Simulation summary

compound & space group & case & theory & result \\
\hline
AlSiS & R$\bar{3}$m & pressurized to 1 GPa & r²SCAN+D3(BJ) & lattice constant a 3.674 Å; lattice constant c 31.96 Å; density 2.323 g/cm³; mean distance to the nearest neighbour 2.314 Å; shortest distance from S to its first shell of neighbours 2.327 Å; longest distance from S to its first shell of neighbours 2.327 Å \\
ScCo4Zn & F-43m & +1.5% uniaxial strain along [111] & r²SCAN & lattice constant a 6.772 Å; density 7.402 g/cm³; mean distance to the nearest neighbour 2.520 Å; shortest distance from Zn to its first shell of neighbours 2.794 Å; longest distance from Zn to its first shell of neighbours 2.953 Å; mean transverse strain -0.505 % \\